Simulation summary

[r²SCAN] AlIn4P4Sb in Imm2, [010] axis strained uniaxially by -0.75%: calculated bandgap energy = 0.65 eV
[vdW-DF] SrIrNiB2 in I-4m2: calculated bandgap energy = 0.00 eV
[GGA-PBEsol] WAlSe3S in Amm2: calculated bandgap energy = 0.00 eV
[PBEsol+D3(BJ)] Zn2SnSiP4 in I-4: calculated bandgap energy = 1.04 eV
[HSE06] NbTaAs2P2 in P-1: calculated bandgap energy = 0.00 eV
[HSE06] Al2In3P4Sb in Imm2, [100] axis strained uniaxially by -1.6%: calculated bandgap energy = 1.04 eV
[DD-r²SCANH] tungstenite (WS2) in P63/mmc, +1% (0001) biaxial strain: calculated bandgap energy = 1.44 eV [experimental value: unstrained WS2 (2H, P63/mmc): band gap 1.35 eV (single crystal, 300 K, indirect, optical absorption)]
[rVV10] AlGaLa2 in R3m: calculated bandgap energy = 0.00 eV
[HSE06] InPd2 in Fd-3m, using the Ni2In cell parameters: calculated bandgap energy = 0.00 eV
[r²SCAN] Cs2SrZn2Se2S2 in C2/m: calculated bandgap energy = 2.74 eV
[optB86b-vdW] Cs4Cu4Te3Se in Cm, -1.5% uniaxial strain along [100]: calculated bandgap energy = 1.62 eV
[LDA] cubic Hf3N4 in I-43d, -3% uniaxial strain along [110]: calculated bandgap energy = 0.84 eV [experimental value: unstrained Hf3N4 (cubic Th3P4 type, I-43d): band gap 1.8 eV (nearly direct; spectroscopy combined with theory, soft X-ray spectroscopy)]